Simulation summary

RaBa3N2F2 (space group Cm); HSE06 hybrid DFT; theoretical band gap 1.89 eV
CuBSeS (space group I212121); HSE06 hybrid DFT; theoretical band gap 2.58 eV
NaInSn2 (space group P212121); r2SCAN meta-GGA; theoretical band gap 0.38 eV
Ga2SiTe (space group I-42d); HSEsol; theoretical band gap 1.33 eV